amorphous indium gallium oxide with an atomic In:Ga ratio of 1:5, Ga atom (bonded to 4 O; 3.97 Å from the defect) at an O vacancy (charge +2; the missing O was bonded to 1 In and 2 Ga; nearest metals Ga at 2.5 Å, In at 2.7 Å, In at 3.4 Å, Ga at 3.6 Å and Ga at 3.7 Å) by r2SCAN meta-GGA (remark: such values missed their lab check; a learned potential made the glass; includes a lasting rearrangement of the glass) => ⁷¹Ga QCC (C_Q) 8.4 MHz, quadrupolar asymmetry 0.41
amorphous In-Ga-Zn oxide (In:Ga:Zn = 10:1:1), Ga atom (bonded to 4 O; 3.89 Å from the defect) at an O vacancy (charge +2; the missing O was bonded to 4 In; nearest metals In at 2.1 Å, In at 2.4 Å, In at 2.4 Å, In at 2.7 Å and In at 3.6 Å) by r2SCAN meta-GGA (remark: such values missed their lab check; a learned potential made the glass) => ⁷¹Ga QCC (C_Q) -15.6 MHz, quadrupolar asymmetry 0.63
amorphous InGaZnO4, Ga atom (bonded to 4 O; 3.41 Å from the defect) at an O vacancy with one H 2.4 Å away (charge -1; as H on metal; the missing O was bonded to 3 In and 1 Ga; the metals nearest to the vacant site are Ga at 1.4 Å, In at 1.9 Å, In at 2.1 Å, In at 2.5 Å and Ga at 3.4 Å) by LAK on r2SCAN geometries (remark: such values missed their lab check; a learned potential made the glass; it may ionize in a larger cell; metals trap two of the electrons, and in HSE06 such forms are almost never as stable as charge +1) => ⁷¹Ga QCC (C_Q) 15.7 MHz
Ga2O3 in the amorphous state, Ga atom (neighbours O at 1.82, 1.83 and 1.94 Å; H at 1.55 Å; nearest metal Ga at 2.84 Å; 1.55 Å from the defect) at an O vacancy holding two H (charge 0; as two H on metals; the missing O was bonded to 3 Ga; nearest metals Ga at 1.7 Å, Ga at 2.1 Å, Ga at 2.9 Å, Ga at 3.2 Å and Ga at 3.5 Å) by LAK on r2SCAN geometries (remark: such values missed their lab check; a learned potential made the glass; the sign means little, as η is near 1) => ⁷¹Ga QCC (C_Q) 24.5 MHz, quadrupolar asymmetry 0.97
amorphous Ga-Zn oxide (Ga:Zn = 2:1), Ga atom (bonded to 4 O; 3.54 Å from the defect) at an O vacancy holding one H (charge +1; as H on metal; the missing O was bonded to 2 Ga and 2 Zn; nearest metals Ga at 2.2 Å, Zn at 2.4 Å, Ga at 2.4 Å, Zn at 2.6 Å and Ga at 3.5 Å) by HSE06 on r2SCAN geometries (remark: such values missed their lab check; a learned potential made the glass) => ⁷¹Ga QCC (C_Q) -14.5 MHz
amorphous In-Ga-Zn oxide (In:Ga:Zn = 1:2:1), Ga atom (bonded to 5 O; 3.79 Å from the defect) at interstitial H (charge -1; as H on metal; nearest metals Zn at 1.6 Å, Zn at 1.8 Å, Zn at 2.9 Å, In at 3.3 Å and Ga at 3.5 Å) by HSE06 on r2SCAN geometries (remark: such values missed their lab check; a learned potential made the glass; usually not the lowest form at this charge; includes a lasting rearrangement of the glass) => ⁷¹Ga QCC (C_Q) 34.8 MHz
amorphous indium gallium oxide with an atomic In:Ga ratio of 1:2, Ga atom (bonded to 4 O; 3.99 Å from the defect) at an O vacancy holding one H (charge -1; as H on metal; the missing O was bonded to 1 In and 3 Ga; nearest metals Ga at 1.7 Å, Ga at 1.9 Å, Ga at 2.2 Å, In at 2.5 Å and Ga at 3.4 Å) by HSE06 on r2SCAN geometries (remark: such values missed their lab check; a learned potential made the glass; it may ionize in a larger cell; metals trap two of the electrons, and in HSE06 such forms are almost never as stable as charge +1) => ⁷¹Ga QCC (C_Q) -22.9 MHz
a-InGaZnO (In:Ga:Zn = 2:3:1), Ga atom (bonded to 4 O at 1.85 to 1.87 Å), pristine, quenched model 3 by r2SCAN with semicore states (remark: such values missed their lab check; a learned potential made the glass) => ⁷¹Ga QCC (C_Q) 28.1 MHz
a-InGaZnO (In:Ga:Zn = 1:4:1), Ga atom (bonded to 4 O at 1.82 to 1.93 Å), pristine, quenched model 7 by LAK on r2SCAN geometries (remark: such values missed their lab check; a learned potential made the glass) => ⁷¹Ga QCC (C_Q) 22.5 MHz
amorphous indium gallium oxide with an atomic In:Ga ratio of 1:1, Ga atom (bonded to 4 O at 1.79 to 1.91 Å), pristine, quenched model 7 by r2SCAN with semicore states (remark: such values missed their lab check; a learned potential made the glass) => ⁷¹Ga QCC (C_Q) 22.5 MHz
amorphous Ga-Zn oxide (Ga:Zn = 5:1), Ga atom (bonded to 4 O; 3.39 Å from the defect) at an O vacancy holding one H (charge +1; as H on metal; the missing O was bonded to 3 Ga; nearest metals Ga at 1.7 Å, Ga at 2.3 Å, Ga at 2.5 Å, Ga at 2.9 Å and Ga at 3.3 Å) by HSE06 on r2SCAN geometries (remark: such values missed their lab check; a learned potential made the glass; the sign means little, as η is near 1) => ⁷¹Ga QCC (C_Q) -11.9 MHz
a-InGaZnO (In:Ga:Zn = 2:1:2), Ga atom (bonded to 4 O; 2.94 Å from the defect) at an O vacancy holding two H (charge +2; as one H on metal and a hydroxyl; the missing O was bonded to 3 In and 1 Zn; nearest metals Zn at 1.9 Å, In at 2.1 Å, In at 2.2 Å, Ga at 3.7 Å and In at 3.8 Å) by r2SCAN meta-GGA (remark: such values missed their lab check; a learned potential made the glass) => ⁷¹Ga QCC (C_Q) -10.5 MHz, quadrupolar asymmetry 0.31
a-InGaZnO (In:Ga:Zn = 3:2:1), Ga atom (bonded to 4 O; 2.69 Å from the defect) at an O vacancy (charge +2; the missing O was bonded to 1 Ga and 3 Zn; nearest metals Zn at 2.4 Å, Zn at 2.5 Å, Zn at 2.6 Å, Ga at 2.7 Å and In at 3.1 Å) by LAK on r2SCAN geometries (remark: such values missed their lab check; a learned potential made the glass) => ⁷¹Ga QCC (C_Q) 26.8 MHz
a-InGaZnO (In:Ga:Zn = 1:1:4), Ga atom (bonded to 4 O; 3.86 Å from the defect) (the higher in coupling of 2 such) at an O vacancy with one H 3.0 Å away (charge -1; as H on metal; the missing O was bonded to 1 In and 2 Zn; the metals nearest to the vacant site are In at 1.5 Å, Zn at 1.7 Å, Zn at 2.6 Å, Ga at 3.1 Å and Zn at 3.1 Å) by r2SCAN meta-GGA (remark: such values missed their lab check; a learned potential made the glass; metals trap two of the electrons, and in HSE06 such forms are almost never as stable as charge +1) => ⁷¹Ga QCC (C_Q) -14.8 MHz, quadrupolar asymmetry 0.42
amorphous In-Ga-Zn oxide (In:Ga:Zn = 3:1:1), Ga atom (bonded to 4 O; 3.69 Å from the defect) at an O vacancy holding two H (charge +2; as one H on metal and a hydroxyl; the missing O was bonded to 4 In; nearest metals In at 2.1 Å, In at 2.5 Å, In at 2.6 Å, In at 3.1 Å and In at 3.7 Å) by r2SCAN meta-GGA (remark: such values missed their lab check; a learned potential made the glass; the sign means little, as η is near 1) => ⁷¹Ga QCC (C_Q) -22.6 MHz, quadrupolar asymmetry 0.93
amorphous gallium zinc oxide with an atomic Ga:Zn ratio of 1:5, Ga atom (bonded to 4 O; 3.21 Å from the defect) at an O vacancy holding one H (charge +1; as H on metal; the missing O was bonded to 1 Ga and 3 Zn; nearest metals Ga at 1.8 Å, Zn at 2.1 Å, Zn at 2.6 Å, Zn at 2.8 Å and Ga at 3.2 Å) by r2SCAN meta-GGA (remark: such values missed their lab check; a learned potential made the glass) => ⁷¹Ga QCC (C_Q) -11.1 MHz, quadrupolar asymmetry 0.43